Formula; Symmetry; System; Theory; Remark; Result
Co2 Ni1 Sn1; P4/mmm; -; HSE06; -; "second-order elastic constant C44 40.67 GPa; highest spin magnetic moment among all atomic sites 1.933 μB"
Cs1 H6 Ta1; R-3; -; PET-MAD-S 1.6 (machine-learned potential); doubtful; "second-order elastic constant C44 16.69 GPa; VRH Poisson's ratio 0.078; longitudinal acoustic velocity (polycrystalline average) 2.939 km s⁻¹; transverse sound velocity v_t of the polycrystalline aggregate 1.989 km s⁻¹; θ_D from the mean sound velocity 216.9 K"
PtPd3Ga4; R3; -; SevenNet-l3i5 (machine-learned potential); -; "second-order elastic constant C44 22.96 GPa; VRH Poisson's ratio 0.410; longitudinal acoustic velocity (polycrystalline average) 3.849 km s⁻¹; transverse sound velocity v_t of the polycrystalline aggregate 1.505 km s⁻¹; θ_D from the mean sound velocity 204.8 K"
Al2 Hf1 N4 Zr1; R3m; -; PET-OMat-S (machine-learned potential); -; "second-order elastic constant C44 149.6 GPa; VRH Poisson's ratio 0.247; longitudinal acoustic velocity (polycrystalline average) 7.444 km s⁻¹; transverse sound velocity v_t of the polycrystalline aggregate 4.316 km s⁻¹; θ_D from the mean sound velocity 655.0 K"
Co4 Ga2 Mg1 W1; P4/mmm; -; MACE-MPA-0 (machine-learned potential); -; "second-order elastic constant C44 103.0 GPa; VRH Poisson's ratio 0.338; longitudinal acoustic velocity (polycrystalline average) 5.083 km s⁻¹; transverse sound velocity v_t of the polycrystalline aggregate 2.515 km s⁻¹; θ_D from the mean sound velocity 360.3 K"
Co5 Sb5 V4; I-4; -; PET-OMat-S (machine-learned potential); -; "second-order elastic constant C44 57.53 GPa; VRH Poisson's ratio 0.281; longitudinal acoustic velocity (polycrystalline average) 5.182 km s⁻¹; transverse sound velocity v_t of the polycrystalline aggregate 2.859 km s⁻¹; θ_D from the mean sound velocity 368.5 K"
Ir2RhAl4; R-3m; -; PET-OMat-S (machine-learned potential); -; "second-order elastic constant C44 65.10 GPa; VRH Poisson's ratio 0.313; longitudinal acoustic velocity (polycrystalline average) 5.347 km s⁻¹; transverse sound velocity v_t of the polycrystalline aggregate 2.791 km s⁻¹; θ_D from the mean sound velocity 376.3 K"
Ba1 O9 Sc4 Sr2; R-3m; -; MACE-MPA-0 (machine-learned potential); -; "second-order elastic constant C44 23.36 GPa; VRH Poisson's ratio 0.314; longitudinal acoustic velocity (polycrystalline average) 6.407 km s⁻¹; transverse sound velocity v_t of the polycrystalline aggregate 3.338 km s⁻¹; θ_D from the mean sound velocity 456.6 K"
Cs1 S2 Sc1; P6_3/mmc; -; SevenNet-l3i5 (machine-learned potential); -; "second-order elastic constant C44 22.87 GPa; VRH Poisson's ratio 0.270; longitudinal acoustic velocity (polycrystalline average) 4.595 km s⁻¹; transverse sound velocity v_t of the polycrystalline aggregate 2.579 km s⁻¹; θ_D from the mean sound velocity 288.1 K"
Cr1 Cu3; I4/mmm; -; SevenNet-l3i5 (machine-learned potential); not the ground state; "second-order elastic constant C44 55.97 GPa; VRH Poisson's ratio 0.370; longitudinal acoustic velocity (polycrystalline average) 4.650 km s⁻¹; transverse sound velocity v_t of the polycrystalline aggregate 2.114 km s⁻¹; θ_D from the mean sound velocity 305.9 K"
C2 Ta4 Tl1 Zn1; P-6m2; -; PET-OMAD-S (machine-learned potential); -; "second-order elastic constant C44 96.73 GPa; VRH Poisson's ratio 0.286; longitudinal acoustic velocity (polycrystalline average) 4.478 km s⁻¹; transverse sound velocity v_t of the polycrystalline aggregate 2.449 km s⁻¹; θ_D from the mean sound velocity 331.6 K"
Ag1 Co4 Ni3; P3m1; -; PET-OMat-S (machine-learned potential); -; "second-order elastic constant C44 55.00 GPa; VRH Poisson's ratio 0.316; longitudinal acoustic velocity (polycrystalline average) 5.467 km s⁻¹; transverse sound velocity v_t of the polycrystalline aggregate 2.837 km s⁻¹; θ_D from the mean sound velocity 415.9 K"
Mn5 Sc4 W1; P4/mmm; -; r²SCAN; doubtful: the cells may be in different spin or electronic states, so their differences needn't come from the stated change; second-order elastic constant C44 59.31 GPa
Al4 As1 Au3 Ba2; P-4m2; -; PET-MAD-S 1.6 (machine-learned potential); -; "second-order elastic constant C44 35.77 GPa; VRH Poisson's ratio 0.299; longitudinal acoustic velocity (polycrystalline average) 3.802 km s⁻¹; transverse sound velocity v_t of the polycrystalline aggregate 2.035 km s⁻¹; θ_D from the mean sound velocity 239.1 K"
Ge1 Si5 Sn6; P3m1; -; GFN1-xTB (tight binding); -; "second-order elastic constant C44 16.10 GPa; VRH Poisson's ratio 0.338; theoretical Vickers hardness (H_v, empirical model) 3.217 GPa; longitudinal acoustic velocity (polycrystalline average) 4.337 km s⁻¹; transverse sound velocity v_t of the polycrystalline aggregate 2.143 km s⁻¹; θ_D from the mean sound velocity 237.0 K"
Al1 Ga1 Mn2 Ni2 Ti2; P-4m2; -; r²SCAN; -; "second-order elastic constant C44 121.8 GPa; VRH Poisson's ratio 0.250; longitudinal acoustic velocity (polycrystalline average) 6.959 km s⁻¹; transverse sound velocity v_t of the polycrystalline aggregate 4.017 km s⁻¹; θ_D from the mean sound velocity 573.6 K"
Al1 Ga1 In1 N3; P3m1; -; PET-MAD-S 1.6 (machine-learned potential); -; "second-order elastic constant C44 71.23 GPa; VRH Poisson's ratio 0.285; theoretical Vickers hardness (H_v, empirical model) 13.30 GPa; longitudinal acoustic velocity (polycrystalline average) 7.197 km s⁻¹; transverse sound velocity v_t of the polycrystalline aggregate 3.944 km s⁻¹; θ_D from the mean sound velocity 565.8 K"
Co1 Fe2 Ir1 Sc4; R-3m; -; MACE-MPA-0 (machine-learned potential); -; "second-order elastic constant C44 57.47 GPa; VRH Poisson's ratio 0.320; longitudinal acoustic velocity (polycrystalline average) 5.239 km s⁻¹; transverse sound velocity v_t of the polycrystalline aggregate 2.696 km s⁻¹; θ_D from the mean sound velocity 357.7 K"
Co1 Hf6 Se2; P-62m; -; MACE-MPA-0 (machine-learned potential); -; "second-order elastic constant C44 76.71 GPa; VRH Poisson's ratio 0.335; longitudinal acoustic velocity (polycrystalline average) 4.067 km s⁻¹; transverse sound velocity v_t of the polycrystalline aggregate 2.028 km s⁻¹; θ_D from the mean sound velocity 254.3 K"
SnBiSe3; R-3; -; PET-OMAD-S+D3(BJ) (machine-learned potential); -; "second-order elastic constant C44 19.75 GPa; VRH Poisson's ratio 0.300"
La2 O6 Sr1 Zr1; R-3; -; SevenNet-l3i5 (machine-learned potential); -; "second-order elastic constant C44 42.96 GPa; VRH Poisson's ratio 0.272; longitudinal acoustic velocity (polycrystalline average) 5.324 km s⁻¹; transverse sound velocity v_t of the polycrystalline aggregate 2.979 km s⁻¹; θ_D from the mean sound velocity 387.5 K"
Mg6Ir2Ag; P-3m1; -; MACE-MPA-0 (machine-learned potential); -; "second-order elastic constant C44 22.74 GPa; VRH Poisson's ratio 0.340; longitudinal acoustic velocity (polycrystalline average) 4.265 km s⁻¹; transverse sound velocity v_t of the polycrystalline aggregate 2.098 km s⁻¹; θ_D from the mean sound velocity 270.9 K"
Co2 Ga3 Hf1 Ni2; P-4m2; -; MACE-MPA-0 (machine-learned potential); -; "second-order elastic constant C44 77.26 GPa; VRH Poisson's ratio 0.356; longitudinal acoustic velocity (polycrystalline average) 4.815 km s⁻¹; transverse sound velocity v_t of the polycrystalline aggregate 2.275 km s⁻¹; θ_D from the mean sound velocity 323.8 K"
Bi2 Na1 O6 Ta1; R3; R3 order with 50% unlike pairs; MACE-MPA-0 (machine-learned potential); -; "second-order elastic constant C44 31.14 GPa; maximum zone-centre vibrational frequency of the computational cell 774.8 cm-1; energy relative to the R3 ordering with 100% unlike pairs 31.85 meV atom⁻¹; VRH Poisson's ratio 0.314; longitudinal acoustic velocity (polycrystalline average) 3.956 km s⁻¹; transverse sound velocity v_t of the polycrystalline aggregate 2.059 km s⁻¹"
Bi2 Ca1 O6; P-31m; -; PBEsol; -; "second-order elastic constant C44 39.30 GPa; VRH Poisson's ratio 0.298; longitudinal acoustic velocity (polycrystalline average) 4.504 km s⁻¹; transverse sound velocity v_t of the polycrystalline aggregate 2.414 km s⁻¹; θ_D from the mean sound velocity 327.3 K"
Ge1 Hf1 Li1 Rh1; F-43m; -; r²SCAN; -; "second-order elastic constant C44 103.7 GPa; VRH Poisson's ratio 0.301; longitudinal acoustic velocity (polycrystalline average) 4.946 km s⁻¹; transverse sound velocity v_t of the polycrystalline aggregate 2.636 km s⁻¹; θ_D from the mean sound velocity 356.3 K"
ZnMn2TiO6; R3; -; PBEsol; -; "second-order elastic constant C44 46.70 GPa; highest spin magnetic moment among all atomic sites 3.760 μB; VRH Poisson's ratio 0.337; longitudinal acoustic velocity (polycrystalline average) 6.990 km s⁻¹; transverse sound velocity v_t of the polycrystalline aggregate 3.466 km s⁻¹; θ_D from the mean sound velocity 539.6 K"
Ca2 Cu1 Fe1 O3 Se1; P4/nmm; -; PET-OMat-S (machine-learned potential); -; "second-order elastic constant C44 39.84 GPa; VRH Poisson's ratio 0.299; longitudinal acoustic velocity (polycrystalline average) 5.628 km s⁻¹; transverse sound velocity v_t of the polycrystalline aggregate 3.015 km s⁻¹; θ_D from the mean sound velocity 409.8 K"
AlW7; P4/mmm; -; EAM (force field); -; "second-order elastic constant C44 128.8 GPa; VRH Poisson's ratio 0.282; longitudinal acoustic velocity (polycrystalline average) 4.948 km s⁻¹; transverse sound velocity v_t of the polycrystalline aggregate 2.725 km s⁻¹; θ_D from the mean sound velocity 357.4 K"
La2PtGa10; I4/mmm; -; MACE-MPA-0 (machine-learned potential); -; "second-order elastic constant C44 31.72 GPa; VRH Poisson's ratio 0.314; longitudinal acoustic velocity (polycrystalline average) 3.934 km s⁻¹; transverse sound velocity v_t of the polycrystalline aggregate 2.049 km s⁻¹; θ_D from the mean sound velocity 250.7 K"
Co4Ni3; I4/mmm; -; EAM (force field); -; "second-order elastic constant C44 110.6 GPa; VRH Poisson's ratio 0.323; longitudinal acoustic velocity (polycrystalline average) 5.577 km s⁻¹; transverse sound velocity v_t of the polycrystalline aggregate 2.852 km s⁻¹; θ_D from the mean sound velocity 427.1 K"
Cu2 Hf1 Zn1; P4/mmm; -; PBEsol; -; second-order elastic constant C44 76.68 GPa